DFT results

Pb substituting for Ti (site 1 of 4) in Ti4VC2N3 (R3m) (1 in 16) was studied in r²SCAN, where its density of states within about 0.4 eV of the Fermi level equals 0.398 states/eV per atom. Within r2SCAN+SOC, the (110) surface of Ti3Ir (Fm-3m) (4.4 Å film) is found to have a work function of 4.1 eV. Within HSE, Li8Ca2AsP3 (#6) (remark: doubtful: it includes the strain energy of another functional's geometry) is found to have an energy of mixing from CaLi4P2 and CaLi4As2 in the R-3m structure of 2.010 meV/atom. Within LDA, a neutral Te-on-Y antisite (next to 4 Bi and 2 Te) in Y5Bi4Te (I4/m) (30-atom cell) (remark: doubtful) is found to have a density of states within about 0.4 eV of the Fermi level of 0.309 states/eV per atom. Zr2Mo2SiGe (P21/m) was studied in r²SCAN, where its density equals 7.663 g/cm³, its mean distance to the nearest neighbour equals 2.618 Å, its lattice constant a equals 7.014 Å, its lattice constant b equals 3.544 Å, its lattice constant c equals 8.284 Å and its β of the conventional cell equals 90.48 °. GaMg2SbN4 (#26) was studied in GGA-PBEsol, where its shear modulus (Hill average) equals 64.11 GPa, its Young's modulus (Hill average) equals 165.8 GPa, its Poisson's ratio (Hill average) equals 0.293, its longitudinal speed of sound in a polycrystal equals 6.796 km/s, its transverse speed of sound in a polycrystal equals 3.678 km/s and its elastic Debye temperature equals 520.1 K. Ba substituting for La in Rb2AcLaSe4 (P2/m) (1 in 4) was studied in HSE (remark: doubtful: it includes the strain energy of another functional's geometry), where its substitution energy equals 2.8 eV. Ag5Pt2Ni2 (#71) was studied in r²SCAN, where its net magnetic moment equals 0.2 μB/atom.